At the DFT (PBE) level, the $\mathrm{V_{Al}}$[0] defect in AlGa$_{3}$As$_{4}$ [P3m1] (32-atom cell) (remark: doubtful: the moment doesn't fit the electron count, so bands are partly filled on this k-mesh) shows a net spin moment of the cell of 0.864 μB and a largest spin moment on one atom of 0.103 μB. At the DFT (PBEsol) level, BiSr$_{4}$Sb [I4mm] shows a density of 5.081 g/cm³, a mean distance to the nearest neighbour of 3.363 Å, a lattice constant a of 5.008 Å, a lattice constant c of 17.76 Å and a mean distance from Sr to its 5 nearest neighbours of 3.522 Å. At the DFT (PBEsol) level, a film, in (110) orientation, of AlCu (about 10 Å thick, with Bi for the outermost Al) shows a work function of 3.45 eV. According to MACE-MPA-0 (machine-learned potential), the $\mathrm{P_{N}}$ defect (next to 3 Nb and 3 Ta) in NbTa$_{2}$N$_{3}$ [P-6m2] (1 in 12) has a substitution energy of 2.97 eV. According to DFT (PBE), NbVN$_{2}$ (11-20) [P3m1] (9.3 Å film) has a mean distance to the nearest neighbour of 1.898 Å, a distance between the film's outermost nuclei of 7.916 Å and a shortest distance between two atoms of 1.827 Å. At the DFT (PBEsol) level, Sn$_{2}$Cr (0001) [P6$_{4}$22] (9.9 Å film) shows a mean distance to the nearest neighbour of 2.800 Å, a distance between the film's outermost nuclei of 7.699 Å and a shortest distance between two atoms of 2.738 Å. At the DFT (PBEsol) level, Ta$_{3}$HfSe$_{8}$ [Pmmm] shows a formation energy of -0.72 eV/atom. At the PET-MAD-S 1.6 (machine-learned potential) level, WTa$_{2}$Hf$_{2}$C$_{5}$ [Imm2] shows a shear modulus (Hill average) of 120.0 GPa, a Young's modulus (Hill average) of 311.7 GPa, a highest zone-centre vibration of the computed cell of 630.5 cm⁻¹ and an energy of mixing from Ta4WC5 and Hf4WC5 in the Immm structure of -1.732 meV/atom. According to DFT (PBE), PtKRbCl$_{6}$ [F-43m] (remark: doubtful: it includes the strain energy of another functional's geometry) has a formation energy of -1.27 eV/atom. According to DFT (PBE), the $\mathrm{V_{S}}$[0] defect (site 2 of 4) in Sn$_{4}$S$_{5}$Se$_{3}$ [Cm] (24-atom cell) has a calculated gap between filled and empty levels of 0.000 eV. According to vdW-DF-cx, the $\mathrm{V_{C}}$[0] defect in MoWCSi [P3m1] (36-atom cell, from the pure elements) (remark: doubtful: it includes the strain energy of another functional's geometry) has a formation energy of 1.97 eV. According to DFT (PBEsol), Au substituting for Cd in CdPtF6 [R-3] (1 in 4) (remark: doubtful) has a mean distance from the doped site to its 6 nearest neighbours of 2.271 Å. At the DFT (PBEsol) level, a neutral In-on-Y antisite in YIn2AlO6 [R3] (40-atom cell, from the pure elements) shows a formation energy of 4.88 eV. According to DFT (PBE), Ga$_{3}$AlAs$_{2}$Bi$_{2}$ [Pm] has a formation energy of -0.12 eV/atom. According to DFT (LDA), the $\mathrm{Te_{Sb}}$[0] defect (site 2 of 2) in a sheet of GeSb$_{2}$Te$_{4}$ (28-atom cell, from the pure elements) (remark: doubtful: it includes the strain energy of another functional's geometry) has a formation energy of 0.93 eV. According to DFT (PBEsol), In$_{5}$PAs$_{4}$ (11-20) [R3m] (4.3 Å film) has an ionization potential of 5.16 eV. According to DFT (PBEsol), the $\mathrm{Ga_{Al}}$ defect (next to 12 Al) in Al$_{7}$Ni [I4/mmm] (3.57% Ga) has a lattice constant a of 3.947 Å, a lattice constant c of 15.38 Å, a mean distance from the doped site to its 12 nearest neighbours of 2.832 Å and a change in volume per atom of 0.050 %. At the DFT (LDA) level, the $\mathrm{Ga_{As}}$[0] defect (next to 1 Al and 3 Ga) in AlGa$_{2}$As$_{3}$ [Cm] (30-atom cell) shows a calculated widest gap near the Fermi level of 0.505 eV and a calculated gap between filled and empty levels of 0.000 eV. At the DFT (PBE) level, a (001) film of Na2CuInP2 (about 7 Å thick) shows a lattice constant a of 4.133 Å, a mean distance to the nearest neighbour of 2.766 Å and a height between the outermost atoms of 4.954 Å. At the DFT (PBE) level, AuLi$_{3}$ (110) [Fm-3m] (8.8 Å film) (remark: doubtful: it includes the strain energy of another functional's geometry) shows a surface energy of 0.62 J/m2. According to SevenNet-0 (machine-learned potential), CsCl-type CdAg (110) (4.7 Å film) has a surface energy of 0.53 J/m2. At the DFT (PBEsol) level, In$_{2}$Na$_{10}$Se$_{7}$S [Pm] shows a volume of 25.5 Å³/atom. At the DFT (PBE) level, AlGaNiRu [P4mm] (remark: doubtful: it includes the strain energy of another functional's geometry) shows a formation energy of -0.52 eV/atom. At the MACE-MPA-0 (machine-learned potential) level, Zn3Cd [Imm2] shows a formation energy of 0.07 eV/atom.